Formula	Space group	System	Method	Remark	Result
BaPbSn2O6	Amm2	-4.5% biaxial strain in the (100) plane	r2SCAN	doubtful	distance from lead to the closest atom in its first coordination shell 2.477 Å; distance from Pb to its farthest first-shell neighbor 2.477 Å
BN$_{2}$Sc	P3m1	-	rSCAN	doubtful	electron band mass 1.59 m_0
CdMgO$_{4}$Zn$_{2}$	P3m1	(11$\bar{2}$0) in-plane biaxial strain of +1.5%	PBE	-	strain perpendicular to the (11$\bar{2}$0) plane -1.491 %
alpha-O$_{3}$W	P4/nmm	(001) in-plane biaxial strain of -0.8%	LDA	without LO-TO splitting	maximum zone-center phonon frequency (no LO-TO splitting) 1092 1/cm
GaS	-	nanosheet	LDA	-	ionisation energy 6.3 eV
GaN$_{4}$ScY$_{2}$	R$\bar{3}$m	-	MACE-MPA-0 (machine-learned potential)	-	min. optical phonon freq. at Γ (imag. as negative) 81.89 1/cm
Ge$_{3}$Pt$_{4}$Si	R3	in the unit cell of Co$_{4}$SiGe$_{3}$	PBE	-	avg. NN distance r$_{NN}$ 2.381 Å; Pt-site bond length averaged over the 13 nearest neighbours 2.643 Å
GeO$_{8}$Si$_{3}$	C2/m	uniaxially strained by +1% along [001]	PBEsol	-	hole eff. mass (directional harmonic avg.) 1.274 m_0; E(ε) − E(0) 0.642 meV/atom; uniaxial stress (tension positive) 2.668 GPa